trigonal zirconium iridium bismuth antimonide (Zr3Ir3BiSb2) (space group P3m1) (start: r²SCAN) was studied in GW (G0W0@r²SCAN), where its calculated bandgap equals 1.6 eV.
Within DFT (r2SCAN), monoclinic barium copper oxide (Ba4CuO5) (space group P21/m) is found to have a calculated bandgap of 1.1 eV.
Within hybrid DFT (HSE06), tetragonal rubidium calcium lead bromide (Rb2CaPbBr6) (space group P4/m) is found to have a calculated bandgap of 3.6 eV.
Within hybrid DFT (HSE06), RbInSe2 (space group C2/c) is found to have a calculated bandgap of 2.6 eV.
trigonal RbBi2ClF6 (space group P-3m1) was studied in hybrid DFT (HSE06), where its calculated bandgap equals 5.7 eV.
cubic RbSbO3 (space group Pm-3m) was studied in r²SCANh, where its calculated bandgap equals 0.0 eV.
monoclinic rubidium chromium chloride (RbCr2Cl6) (space group Cm) was studied in r²SCAN+U+rVV10, where its calculated bandgap equals 0.8 eV.
orthorhombic lanthanum copper magnesium sulfide (LaCuMgS3) (space group Cmcm) was studied in DD-r²SCANH with spin-orbit coupling, where its calculated bandgap equals 2.3 eV.
Within DFT (PBEsol), tetragonal intermetallic MgRhGa (space group P4/nmm) is found to have a calculated bandgap of 0.0 eV.
Within DFT (r2SCAN), Li2Mn3O(BO3)2 (space group Cc) is found to have a calculated bandgap of 2.2 eV.
Within hybrid DFT (HSE06), orthorhombic thallium silver indium telluride (Tl2Ag3InTe4) (space group Pmn21) is found to have a calculated bandgap of 0.9 eV.
Within hybrid DFT (HSE06), monoclinic intermetallic BaCdSn (space group C2/m) is found to have a calculated bandgap of 0.0 eV.